crystal, symmetry, case, functional, work function φ [eV]
monoclinic SrAu3Sn2, C2/m, "(110) face, slab thickness = 9.2 Å", DFT-r2SCAN, 3.57